DFT results

We ran HISS + transition-state theory with a kT/h prefactor on an As DB [one Al, one Ga, one In back-bonded] near the Al₂O₃/As-terminated In₀.₅Ga₀.₅As(001) interface (1.1 Å into the In0.5Ga0.5As from interface 1, the upper As-terminated (001) face of In0.5Ga0.5As against Al2O3, total charge -1, reaction: As-H + H in a bond of the channel → bare As + H2) (remark: one path at one site in one model; the bonds that change differ from those named; the H2 is bound to the site; not checked against measurements) and found that its log10 of the zero-point-corrected forward rate per second (at 125 °C) is -2.9 and its log10 of the zero-point-corrected forward rate per second (at 400 °C) is 3.8.
We ran r2SCAN + transition-state theory with a kT/h prefactor on a Si dangling bond (backed by three C) near the interface of SiO2 on the polar faces of 4H-SiC (0.8 Å into the 4H-SiC from interface 1, the Si face, (0001), of 4H-SiC against SiO2, total charge 0, reaction: Si• + HF → Si-F + H) (remark: one path at one site in one model; the released atom ends up bonded, not free; more than one step, with one saddle converged; not checked against measurements) and found that its log10 of the zero-point-corrected forward rate per second (at 125 °C) is 0.7, its log10 of the zero-point-corrected forward rate per second (at 400 °C) is 5.9, its log10 of the zero-point-corrected reverse rate per second (at 125 °C) is -22.6 and its log10 of the zero-point-corrected reverse rate per second (at 400 °C) is -7.9.
We ran HISS + transition-state theory with a kT/h prefactor on oxygen vacancy (V_O) close to the interface between amorphous ZrO₂ and amorphous SiO₂ (5.4 Å into the amorphous SiO2 from interface 1, total charge 0, reaction: Si-Si + H2 → Si-H + H-Si) (remark: one path at one site in one model; may include a change elsewhere in the stack; not checked against measurements) and found that its log10 of the zero-point-corrected forward rate per second (at 125 °C) is -20.2, its log10 of the zero-point-corrected forward rate per second (at 400 °C) is -6.4, its log10 of the zero-point-corrected reverse rate per second (at 125 °C) is -19.9 and its log10 of the zero-point-corrected reverse rate per second (at 400 °C) is -6.2.
We ran HSE06 + transition-state theory with a kT/h prefactor on oxygen vacancy near the interface of (11̄00)-oriented GaN with SiO₂ (0.7 Å into the amorphous SiO2 from interface 1, total charge +1, reaction: H in the O vacancy → the vacancy + H on a nearby anion) (remark: one path at one site in one model; not checked against measurements) and found that its log10 of the zero-point-corrected forward rate per second (at 125 °C) is -4.2, its log10 of the zero-point-corrected forward rate per second (at 400 °C) is 3.0, its log10 of the zero-point-corrected reverse rate per second (at 125 °C) is 9.3 and its log10 of the zero-point-corrected reverse rate per second (at 400 °C) is 11.0.
We ran HSE06 + transition-state theory with a kT/h prefactor on oxygen vacancy (V_O) close to the interface between amorphous Al₂O₃ and amorphous InGaZnO₄ (6.4 Å into the amorphous InGaZnO4 from interface 1, total charge +1, reaction: H in the O vacancy → the vacancy + H on a nearby anion) (remark: one path at one site in one model; an end point may not be fully relaxed; may include a change elsewhere in the stack; the path dips below its start; not checked against measurements) and found that its log10 of the zero-point-corrected forward rate per second (at 125 °C) is 1.7 and its log10 of the zero-point-corrected forward rate per second (at 400 °C) is 6.5.
When a threefold-coordinated In atom (two As neighbors, one O neighbor, one dangling bond) near the HfO₂/In-terminated InAs(001) interface (0.3 Å into the InAs from interface 1, the upper cation-terminated (001) face of InAs against HfO2, total charge +1, reaction: In-H + H in a bond of the channel → bare In + H2) is calculated with HSE06 + transition-state theory with a kT/h prefactor (remark: one path at one site in one model; the bonds that change differ from those named; not checked against measurements), the log10 of the zero-point-corrected forward rate per second (at 125 °C) is 3.3, the log10 of the zero-point-corrected forward rate per second (at 400 °C) is 7.4, the log10 of the zero-point-corrected reverse rate per second (at 125 °C) is 2.1 and the log10 of the zero-point-corrected reverse rate per second (at 400 °C) is 6.7.
We ran r2SCAN+rVV10 + transition-state theory with a kT/h prefactor on a regular Si-Si bond near the interface of SiO2 on Si(001) (model 3) (1.6 Å into the Si from interface 1, total charge 0, reaction: Si-Si + HF → Si-F + H-Si) (remark: one path at one site in one model; an end point may not be fully relaxed; not checked against measurements) and found that its log10 of the zero-point-corrected forward rate per second (at 125 °C) is -7.7, its log10 of the zero-point-corrected forward rate per second (at 400 °C) is 0.9, its log10 of the zero-point-corrected reverse rate per second (at 125 °C) is -11.5 and its log10 of the zero-point-corrected reverse rate per second (at 400 °C) is -1.3.
When an O vacancy near the interface of amorphous HfO2 on amorphous Al2O3 (0.1 Å into the amorphous Al2O3 from interface 1, total charge 0, reaction: the O vacancy + H2 → 2 H on its cations) is calculated with RPBE + transition-state theory with a kT/h prefactor (remark: one path at one site in one model; more than one step, with one saddle converged; a lower spin state wasn't relaxed; not checked against measurements), the log10 of the zero-point-corrected forward rate per second (at 125 °C) is 1.7, the log10 of the zero-point-corrected forward rate per second (at 400 °C) is 6.5, the log10 of the zero-point-corrected reverse rate per second (at 125 °C) is -8.9 and the log10 of the zero-point-corrected reverse rate per second (at 400 °C) is 0.3.
When a Si dangling bond (backed by two Si and one Ge, a model of the Pb1 centre) near the interface of SiO₂ on biaxially strained Si₀.₇₅Ge₀.₂₅(001) (in-plane lattice constant of Si) (1.0 Å into the Si0.75Ge0.25 from interface 1, total charge 0, reaction: Si-H + HF → Si-F + H2) is calculated with RPBE + transition-state theory with a kT/h prefactor (remark: one path at one site in one model; the reactants have a lower arrangement; not checked against measurements), the log10 of the zero-point-corrected forward rate per second (at 125 °C) is -3.5 and the log10 of the zero-point-corrected forward rate per second (at 400 °C) is 3.4.
When near-interface oxygen vacancy in a-SiO₂/a-InGaZnO₄, structural model 2 (0.5 Å into the amorphous InGaZnO4 from interface 1, total charge +2, reaction: H in the O vacancy + H on a nearby anion → the vacancy + H2) is calculated with r2SCAN + transition-state theory with a kT/h prefactor (remark: one path at one site in one model; the reactants have a lower arrangement; not checked against measurements), the log10 of the zero-point-corrected forward rate per second (at 125 °C) is 2.3 and the log10 of the zero-point-corrected forward rate per second (at 400 °C) is 6.8.
We ran r2SCAN + transition-state theory with a kT/h prefactor on Si dangling-bond defect of the N_2O≡Si type near the interface of Si₄O₅N₂ on Si(001) (4.1 Å into the amorphous Si4O5N2 from interface 1, total charge 0, reaction: Si-H + H′2 → Si-H′ + HH′) (remark: one path at one site in one model; not checked against measurements) and found that its log10 of the zero-point-corrected forward rate per second (at 125 °C) is -11.6, its log10 of the zero-point-corrected forward rate per second (at 400 °C) is -1.3, its log10 of the zero-point-corrected reverse rate per second (at 125 °C) is -25.7 and its log10 of the zero-point-corrected reverse rate per second (at 400 °C) is -9.7.
We ran HSE06 + transition-state theory with a kT/h prefactor on oxygen vacancy (V_O) close to the interface between amorphous HfO₂ and amorphous In₃GaZn₂O₈ (0.5 Å into the amorphous In3GaZn2O8 from interface 1, total charge 0, reaction: the O vacancy + H2 → 2 H on its cations) (remark: one path at one site in one model; not checked against measurements) and found that its log10 of the zero-point-corrected forward rate per second (at 125 °C) is 1.9, its log10 of the zero-point-corrected forward rate per second (at 400 °C) is 6.6, its log10 of the zero-point-corrected reverse rate per second (at 125 °C) is 1.2 and its log10 of the zero-point-corrected reverse rate per second (at 400 °C) is 6.2.